First-principles data

Formula  Symmetry  Case  Functional  Result
monoclinic HfS<sub>2</sub>Se<sub>2</sub>Sn  Pm  uniaxial [001] strain of -1%  PET-OMAD-S+D3(BJ) (machine-learned potential)  volume per atom 22 A^3/atom
GeSi2O6  C222  -  HSE06@PBE  theoretical E<sub>g</sub> 6.6 eV
monoclinic ordered FeGa<sub>1.5</sub>Al<sub>1.5</sub>  P2/m  -  PET-OMat-S (machine-learned potential)  volume per atom 16 A^3/atom
MnFeNi6  P4/mmm  -2% biaxial strain in the (001) plane  MEAM (force field)  volume per atom 11 A^3/atom